| formula | symmetry | case | theory | enthalpy of formation [eV/atom] |
|---|---|---|---|---|
| trigonal KLiSiF6 | P312 | - | DFT-r2SCAN | -3.4 |
| monoclinic CsTcH8 | P2/m | - | DFT-r2SCAN | -0.1 |
| orthorhombic Ta3Ni3OsB | Cmcm | - | DFT-PBE | -0.4 |
| Hf(SeO3)2 | P-3 | - | DFT-PBE | -1.7 |
| orthorhombic KBr3 | Pnma | - | r2SCAN+rVV10 | -1.0 |
| Ba3Mg4Ir4 | I-43m | - | DFT-r2SCAN | -0.2 |
| LiMgPdSn-type MnCoNiGa | - | - | DFT-r2SCAN | -0.4 |
| orthorhombic NaBaVO4 | Cmcm | - | DFT-r2SCAN | -2.8 |
| tetragonal Ba5GaBi2 | I4/mcm | - | DFT-r2SCAN | -0.9 |
| trigonal BaBi4Te4Se3 | P-3m1 | - | optB86b-vdW | -0.6 |
| monoclinic KTm(SO4)2 | C2/m | - | DFT-r2SCAN | -2.3 |
| ScFe4Si2 | Pnnm | no spin | DFT-r2SCAN | -0.1 |